DFT results

rev-vdW-DF2 predicts that F at a subsurface interstitial site of Sc-terminated ScSi(010) (axes c < a < b, the most weakly bound atom of an adsorbed layer of 5.2 F atoms/nm² (3 per cell), with the others left on the surface, most stable site up to 2.15 Å deep) has a F height above the topmost atoms of the clean surface of -1.64 Å, a nearest-neighbor F–Si distance of 2.05 Å, a nearest-neighbor F–Sc distance of 2.12 Å, a distance d_F–F to the nearest neighbouring F of the overlayer of 3.90 Å and a Bader charge on F of -0.93 e.

DFT-HSE06 predicts that Ge_{Zr}–Nb_{Zr} in m-ZrO2 (charge 0, spin 1/2, about C1 symmetry, nucleus: O with 3 Zr at 2.09 to 2.17 Å, 2.54 Å from the atom with the most spin) (remark: this charge is never the stable one) has an atomic p spin population ρ_p (PAW sphere) of 0.026 electrons.

r²SCAN on HSE06 geometries predicts that P_{Si}–Y_{Hf} in zircon-type HfSiO4 (charge +1, spin 1/2, about Cs symmetry, nucleus: O with 1 Si at 1.60 Å and 2 Hf at 2.13 to 2.29 Å, 2.67 Å from the atom with the most spin, mean of 2 alike) (remark: the sign means little, as η is near 1) has a ¹⁷O quadrupole coupling constant of 1.87 MHz.

harmonic transition-state theory on optB88-vdW//rev-vdW-DF2 gives the reaction H2* → 2 H* on Si-terminated tetragonal WSi2(112) precovered with 9.6 Cl per nm² (1.24 nm² cell) (remark: the same calculation in rev-vdW-DF2 missed its lab check on clean surfaces' barriers; a stray imaginary mode, so a lower structure may lie near; the surface itself rearranges; the layer rearranges into a lower form than its reference; the barrier may be far too high, as the path may not begin at the reactant's lowest pose; the saddle has no imaginary mode on a rigid slab; counts from the reactant's rearranged layer; the search may have missed a lower arrangement of the layer; may include a further rebuilding of the surface; DFT didn't follow the whole path) a log10 of the forward rate coefficient in s⁻¹ at 200 °C of 2.0, a log10 of the forward rate coefficient in s⁻¹ at 300 °C of 3.3 and a log10 of the forward rate coefficient in s⁻¹ at 400 °C of 4.2.